Computed values

Calculations on gaseous GeH(OMe)⁺ (doublet, cation of: hydrido(methoxo)germanium) with ωB97X-D3(BJ) yield a Ge-H distance (center to ligand) of 1.570 Å, a Ge-O distance of 1.690 Å and a H-Ge-O angle of 109 degrees.

With r2SCAN, we obtain for polar orthorhombic (Pca21) ZrO2 with Sn on 12.5% of the cation sites (zero stress, single Zr28Sn4O64 SQS, single domain, axis 1 ∥ long axis, axis 3 ∥ P (fluorite reference)) (remark: not checked against measurements) a piezoelectric constant e33 of -2.47 C/m², a piezoelectric constant e31 of -3.81 C/m², a piezoelectric constant e32 of -2.54 C/m², a piezoelectric constant e15 of -0.50 C/m² and a piezoelectric constant e24 of 0.52 C/m².

Calculations on C6H6 adsorbed on bare Mo(110) surface (slab cell with a surface area of 1.12 nm²) with rev-vdW-DF2//r2SCAN+rVV10 (remark: this method missed its lab check on desorption) yield a molecular adsorption energy (negative if bound) of -2.51 eV.

With r2SCAN+rVV10, we obtain for an O atom (in C6H20HfN3O3Sn; bonded to Sn and Hf; accepting an H bond from O) of the adsorbed product of the step Hf-O-H* + Sn(NMe2)4 → Hf-O-Sn(NMe2)3* + HNMe2 (earlier: HfCl4 binds at O-H and loses Cl as HCl, then H2O replaces the grafted group's Cl with OH, releasing HCl (three times)) on hydroxylated α-cristobalite SiO2(101) (single silanols, 4.9 OH/nm²) (θ = 0.61 nm⁻²) (remark: the product may have lower forms) a bond length O-Sn of 1.97 Å, a bond length O-Hf of 2.02 Å, a hydrogen-bond length from H to its acceptor (accepted from O) of 1.59 Å and a height above the adsorbate-free surface's top heavy atom of 1.3 Å.

With HISS + one-dimensional multiphonon theory with HSE06 coupling, we obtain for a nitrogen vacancy defect in wurtzite gallium nitride [P63mc] (total spin moment of 1 μB in the +2 charge state and 0 μB in the +1 charge state) (remark: one charge is never the lowest (negative U); depends on where the coupling is taken; such values missed their lab check badly, and real capture can be far faster) a direct multiphonon capture cross-section at 300 K (hole capture at charge +1) of 5.3e-19 cm².

With HSE06 ΔSCF on r2SCAN+rVV10 geometries, we obtain for a surface Si atom (bonded to 3 Si, and to N of the adsorbate; 0.3 Å below the adsorbate-free surface's top heavy atom) beside reacted SiH(NMe2)3 (split into C4H13N2Si (on Si) and C2H6N (on Si)) on bare Si(100), with buckled dimers (p(2×2)) (coverage 0.85 per nm²) (remark: its lab check passed, but had no case like this; other products may be lower) a core-level Si 2p3/2 binding energy (from the vacuum level of the adsorbate-free surface, calibrated to one measured line) of 104.84 eV and a core-level Si 2p3/2 binding-energy shift (relative to the substrate's own line) of 0.55 eV.

Calculations on the formation of one gas-phase Al2Cl6 molecule from 2 formula units of solid AlCl3 (structure: layered, space group: C2/m, formula units per primitive cell: 2) with r2SCAN+rVV10//rev-vdW-DF2 (remark: the same calculation in rev-vdW-DF2 missed its lab check on differences between like compounds) yield a static sublimation energy (no vibrations) of 134.1 kJ/mol and a sublimation enthalpy at 298 K of 130.3 kJ/mol.

With B2GP-PLYP-D3(BJ)//ωB97X-D3(BJ), we obtain for the gas-phase dissociative electron attachment e⁻ + SiF(NH2)2 → Si(NH2)2 + F⁻ (remark: not checked against measurements) a thermochemical threshold energy at 0 K of 1.20 eV.

With r2SCAN-D4//ωB97X-D3(BJ), we obtain for the product complex of the gas-phase silylation Mo(N(CH3)2)4 + SiH4 → Mo(N(CH3)2)3(SiH3) + HN(CH3)2 (singlet) (remark: not checked against measurements) an enthalpy at 298 K relative to the separated reactants of 29.5 kJ/mol.

Calculations on an O atom (bonded to 1 In and 3 Zn; 2.66 Å from the defect) at interstitial H (charge +1; as a hydroxyl; nearest metals Zn at 2.3 Å, In at 2.6 Å, In at 2.7 Å, In at 2.7 Å and Zn at 3.0 Å) in amorphous In-Ga-Zn oxide (In:Ga:Zn = 5:1:3) with r2SCAN (remark: such values missed their lab check; a learned potential made the glass) yield a quadrupole coupling C_Q of ¹⁷O of -2.51 MHz and a field-gradient asymmetry η of 0.60.

With HSE06, we obtain for Hf on Si's site in zinc-blende GeSi [F-43m] (with the pure elements as reservoirs) (remark: a hybrid suits this metal reservoir poorly; not checked against measurements) a formation energy with Fermi level in mid gap of 2.35 eV, a most stable charge with Fermi level in mid gap of 0.00 e, a formation energy with Fermi level at valence band top (charge +2) of 2.26 eV, a formation energy with Fermi level at valence band top (charge +1) of 2.29 eV and a formation energy with Fermi level at valence band top (charge 0) of 2.35 eV.

Calculations on Ta5Sb4 [I4/m] (cell and coordinates from the r²SCAN meta-GGA) with LAK yield a ballistic conductance per area (across the (001) plane) of 0.332 ×10¹⁵ S/m², a ballistic conductance per area (across the (100) plane) of 0.273 ×10¹⁵ S/m², a ballistic conductance per area (across the (110) plane) of 0.256 ×10¹⁵ S/m², a ballistic conductance per area (across the (101) plane) of 0.325 ×10¹⁵ S/m² and a ballistic conductance per area (across the (111) plane) of 0.319 ×10¹⁵ S/m².

With r2SCAN, we obtain for a-In-Ga-Zn-O (In:Ga:Zn = 3:1:2) containing an H_i defect (site average, O bonded to 2×Ga + 1×Zn) (remark: a learned potential made the glass; not checked against measurements) an energy relative to the average O site (charge +1) of -0.03 eV.

Calculations on the formation of CH2N* and H* from CH3N* on the Mo/N-terminated β-Mo2N(001) slab with RPBE//rev-vdW-DF2 (remark: not checked against measurements) yield a reaction energy (each species adsorbed separately) of 0.00 eV.

Calculations on dissociative electron attachment to gas-phase MoSF4 yielding F⁻ and MoSF3 with r2SCAN-D4//ωB97X-D3(BJ) (remark: not checked against measurements) yield a thermochemical threshold energy at 0 K of 1.45 eV.

With r2SCAN, we obtain for an isolated [100] nanowire with a diameter of 1.25 nm, made of niobium arsenide (NbAs) [I41md] (Nb12As12 per period, 24 atoms in total) (remark: this method missed its lab check on elements' work functions; partly reconstructed from the ideal cut; magnetic here, unlike the bulk, perhaps spuriously) a work function of 4.40 eV.

Calculations on inward transport of atomic boron at the silicon-terminated (111) facet of TiSi2 in the C54 structure (axes a < b < c, 1.5 B atoms/nm², from its most stable site up to 2.15 Å deep to that 2.15 to 4.3 Å deep) with BEEF-vdW + harmonic transition-state theory on rescaled rev-vdW-DF2 geometries and vibrations (remark: not checked against measurements; the clean surface is partly reconstructed) yield a log10 of the rate constant in s⁻¹ (200 °C) of -2.4, a log10 of the rate constant in s⁻¹ (300 °C) of 0.3 and a log10 of the rate constant in s⁻¹ (400 °C) of 2.2.

Calculations on AlCpI2 adsorbed on Al/Co-terminated CoAl(110) with rev-vdW-DF2 (remark: a bond is so stretched that an adsorbate may be little more than its pieces; close to its periodic image, so may depend on the cell's size) yield a longest C-C bond length within the adsorbate of 1.53 Å, a Al-C bond length within the adsorbate of 2.14 Å and a Al-I bond length within the adsorbate of 2.54 Å.

Calculations on silicon nitride (Si3N4) [P63/m] (β-Si3N4-type phase, (10-10)[-12-10] slip system, shear with all other strains free to relax) with r2SCAN (remark: this method missed its lab check; the crystal gives way abruptly) yield an ideal shear strength (first peak of the true stress) of 29.0 GPa.

Calculations on the dissociation of As(O)H into AsH and O in the gas phase with B2GP-PLYP-D3(BJ)//ωB97X-D3(BJ) (remark: not checked against measurements) yield a bond dissociation energy at 0 K of 4.61 eV.

With r2SCAN + T-matrix and Boltzmann transport, we obtain for carbon vacancies in 4H-silicon carbide (4H, hexagonal carbon site, +2 charge state, electron-phonon scattering neglected, isotropic average) (remark: this method missed its lab check on dopants that give free carriers; the defect's scattering is probably a little low; rough, as it's largely extrapolated to long waves; a lower structure may have been missed; this charge state may not be the stable one) a lattice thermal conductivity at 300 K (1e21 defects/cm³) of 75.1 W/(m K).

With r2SCAN+rVV10 with HSE06 band edges, we obtain for interstitial tantalum in zinc-blende indium arsenide [F-43m] (under the most favourable growth conditions for the dopant, Δμ_Ta = -0.6 eV relative to the elemental phase) (remark: a lower state may be missing; an unsure finite-size correction; not checked against measurements) a formation energy with Fermi level at valence band top (charge +4) of 2.52 eV and a formation energy with Fermi level in mid gap of 3.38 eV.

Calculations on atomic nitrogen on the bare TiN(100) surface (θ = 0.86 nm⁻²) with r2SCAN+rVV10 (remark: a bond of the surface opens) yield a deformation energy of the surface of 2.98 eV, an interaction energy of the deformed adsorbate and surface of -6.82 eV, a nonlocal dispersion term of the adsorption energy of -0.10 eV, a zero-point energy change on adsorption of 0.10 eV and a highest harmonic wavenumber of the adsorbate of 925 cm-1.

Calculations on a Zn atom (neighbours O at 1.87, 1.97, 1.99 and 2.00 Å; nearest metal Zn at 3.08 Å; 2.41 Å from the defect) at interstitial H (charge +1; as a hydroxyl; nearest metals Zn at 2.4 Å, In at 2.4 Å, Zn at 2.5 Å, Zn at 2.7 Å and Zn at 2.7 Å) in a-InGaZnO (In:Ga:Zn = 1:3:2) with r2SCAN ΔSCF (remark: not checked against measurements; a learned potential made the glass; without the cell's charged background, about 0.2 eV higher per unit of positive charge) yield a core-level Zn 2p binding-energy shift (relative to its element's mean in the defect-free film) of -0.06 eV.

With rev-vdW-DF2 on r2SCAN+rVV10 geometries, we obtain for one triplet O2 molecule in methyl-terminated OSG (SiCOH) with Me/Si ≈ 0.67 (Si27C18O45H54 cell) (lowest-energy solute site in one amorphous cell, centred 2.67 Å from the nearest atom of the solute-free host, minimum solute–host separation r(O–H) = 2.61 Å) (remark: not checked against measurements; the glass is a bond-switching model; the search can miss sites where the gas takes an electron or reacts) a solution energy (from the free gas, negative if bound) of -0.23 eV.

Calculations on one Xe atom in amorphous sp²-bonded BN (at one cell's bottleneck, in a ring of 8 B and 8 N atoms, centred 2.3 Å from the nearest atom of the undisturbed glass, closest contact Xe to B 2.69 Å) with r2SCAN+rVV10 (remark: the glass is a bond-switching model) yield a length of the hop over the barrier of 5.1 Å, a largest net move of an atom of the glass in the hop over the barrier of 0.6 Å, a barrier of that single hop from its shallower side (at coarser settings) of 1.17 eV and a barrier of that single hop from its deeper side (at coarser settings) of 1.87 eV.

With RPBE on rescaled rev-vdW-DF2 geometries, we obtain for Zn substituting for one Rh atom 4.5 Å beneath the stepped Rh(211) surface (remark: the same calculation in rev-vdW-DF2 missed its lab check on pure metals) a substitution energy (Zn taken from solid Zn, Rh returned to solid Rh) of -0.35 eV.

With transition-state theory on optB88-vdW//r2SCAN+rVV10, we obtain for the reaction MoOF5* + H2 → MoHF5(OH)* on amorphous HfO2 with 6.7 OH groups per square nanometer and surface-bound MoF5 and F from MoF6 dissociation (one surface oxygen atom abstracted by the molybdenum atom in the relaxed product) (1.19 nm² periodic slab, gas held at 10 Pa) (remark: not checked against measurements; one patch of a glass that a learned potential made; the precursor's own reaction is doubtful; with estimated vibrations) a log10 of the rate constant of the reaction from the adsorbed state in s⁻¹ (250 °C) of -8.1.

With optB88-vdW//rev-vdW-DF2, we obtain for *WOCl4 + *B → *WOCl3 + *BCl on W(110) (remark: this method puts whole depositions too far uphill) a reaction energy (each species adsorbed separately) of -0.71 eV.

With r2SCAN+rVV10, we obtain for Ni adatom on a free-standing 1H-MoSe2 monolayer with two neighbouring V_Se2 column vacancies, top and bottom Se missing in each (remark: this method missed its lab check) a binding energy (at its deepest site, against the free atom, positive if bound) of 4.49 eV, an energy relative to the free atom (at the transition state for passing through) of -4.03 eV, an energy relative to bulk Ni (at its deepest site) of 0.35 eV, an energy relative to bulk Ni (at the transition state for passing through) of 0.81 eV, an energy relative to an adatom on the pristine sheet (at its deepest site) of -1.65 eV and an energy relative to an adatom on the pristine sheet (at the transition state for passing through) of -1.19 eV.

Calculations on Nb on Ga's site in alpha-Ga2O3 [R-3c] with DD-RSH-CAM yield a distance from the Nb atom to its nearest neighbour, O (charge +2) of 1.88 Å, a displacement of the Nb atom from the lattice site (charge +2) of 0.00 Å, a distance from the Nb atom to its nearest neighbour, O (charge +1) of 1.90 Å, a displacement of the Nb atom from the lattice site (charge +1) of 0.06 Å, a distance from the Nb atom to its nearest neighbour, O (charge 0) of 2.08 Å and a displacement of the Nb atom from the lattice site (charge 0) of 0.00 Å.

Calculations on the reaction SiH4(g) → SiH3* + H* (dissociative adsorption; SiH3 goes to the N atom and H to the Al atom) at two bonded surface atoms (bare Al and bare N) on clean (11-20)-oriented AlN surface (lateral cell area of 1.07 nm²) with transition-state theory on ωB97M-V//r2SCAN+rVV10 (remark: r2SCAN+rVV10 missed its lab check on barriers) yield a log10 of the rate of crossing the barrier in s⁻¹ (from the gas at 1 Torr, per free site, 1100 °C) of 4.2, a log10 of the rate of crossing the barrier in s⁻¹ (from the gas at 1 Torr, per free site, 1350 °C) of 3.9, a log10 of the rate of crossing the barrier in s⁻¹ (from the gas at 1 Torr, per free site, 1600 °C) of 3.8, a log10 of the rate constant of crossing the barrier in s⁻¹ (from the adsorbed state, 1100 °C) of 12.5, a log10 of the rate constant of crossing the barrier in s⁻¹ (from the adsorbed state, 1350 °C) of 12.5 and a log10 of the rate constant of crossing the barrier in s⁻¹ (from the adsorbed state, 1600 °C) of 12.5.